TaZnSi2 (P4/mmm), at the lattice parameters of TaZnAl2 by PBEsol => out-of-plane (c-axis) ρλ product 6.083 10⁻¹⁶ Ω m²
KPd2P2 (I4/mmm) by r²SCAN => out-of-plane (c-axis) ρλ product 226.6 10⁻¹⁶ Ω m²
Mo4CuGa (I422), at the lattice parameters of Ta4CuGa by r²SCAN => out-of-plane (c-axis) ρλ product 19.84 10⁻¹⁶ Ω m²
TiRuPdGa (I-4m2), at the lattice parameters of ZrRuPdGa by r²SCAN => out-of-plane (c-axis) ρλ product 6.013 10⁻¹⁶ Ω m²
RuPdP (P4/nmm), at the lattice parameters of CoPdP by r²SCAN => out-of-plane (c-axis) ρλ product 14.92 10⁻¹⁶ Ω m²
BaMg2AgAu (I4mm) by r²SCAN => out-of-plane (c-axis) ρλ product 22.18 10⁻¹⁶ Ω m²
Li2B (R-3m), on the lattice of Mg2B by r²SCAN => out-of-plane (c-axis) ρλ product 32.06 10⁻¹⁶ Ω m²
Hf2IrAl3 (R-3m) by r²SCAN => out-of-plane (c-axis) ρλ product 12.90 10⁻¹⁶ Ω m²
Y3InN (Pm-3m), +2.25% biaxial strain parallel to (001) by r²SCAN => out-of-plane (c-axis) ρλ product 24.72 10⁻¹⁶ Ω m², strain energy 13.74 meV atom⁻¹, avg. in-plane stress (+ = tension) 4.165 GPa
Li4CuSi (P4/mmm) by PBEsol => out-of-plane (c-axis) ρλ product 48.84 10⁻¹⁶ Ω m²
LaZn2Ga3 (P6/mmm) by r²SCAN => out-of-plane (c-axis) ρλ product 12.63 10⁻¹⁶ Ω m²
AgMgSn (I4mm), on the lattice of AgInSn by r²SCAN => out-of-plane (c-axis) ρλ product 11.81 10⁻¹⁶ Ω m²
Zr3Au2Ga (P4/mmm) by r²SCAN => out-of-plane (c-axis) ρλ product 34.07 10⁻¹⁶ Ω m²
CaCu2SiP (I4mm) by r²SCAN => out-of-plane (c-axis) ρλ product 19.76 10⁻¹⁶ Ω m²
RhPdZn2 (P4/mmm) by r²SCAN => out-of-plane (c-axis) ρλ product 16.20 10⁻¹⁶ Ω m²
Pd3CuGa2 (P4/mmm) by r²SCAN => out-of-plane (c-axis) ρλ product 17.61 10⁻¹⁶ Ω m²
RuCu4 (I4/mmm) by r²SCAN => out-of-plane (c-axis) ρλ product 12.52 10⁻¹⁶ Ω m²
Ca2RuN2 (I4/mmm) by r²SCAN => out-of-plane (c-axis) ρλ product 22.93 10⁻¹⁶ Ω m²
PtAu2Zn (P4/mmm), at the lattice parameters of NiAu2Zn by PBEsol => out-of-plane (c-axis) ρλ product 23.88 10⁻¹⁶ Ω m²
Sr2Ir3Ag (R-3m) by r²SCAN => out-of-plane (c-axis) ρλ product 39.14 10⁻¹⁶ Ω m²
YPt2B2C (I4/mmm) by r²SCAN => out-of-plane (c-axis) ρλ product 11.24 10⁻¹⁶ Ω m²
InSb (I41/amd) by PBEsol => out-of-plane (c-axis) ρλ product 7.810 10⁻¹⁶ Ω m²
CaAg5 (P6/mmm) by PBEsol => out-of-plane (c-axis) ρλ product 7.626 10⁻¹⁶ Ω m²
IrCuZn4 (P4/mmm) by PBEsol => out-of-plane (c-axis) ρλ product 11.85 10⁻¹⁶ Ω m²